| crystal | space group | system | functional | remark | result |
|---|---|---|---|---|---|
| LaAgOS | P3m1 | - | MACE-MPA-0 (machine-learned potential) | doubtful | formation energy from the elements -1.84 eV per atom |
| B2 AlPd | Pm-3m | +1.6% uniaxial strain along [110] | PET-OMAD-S (machine-learned potential) | - | V/N 14.2 Å^3/atom |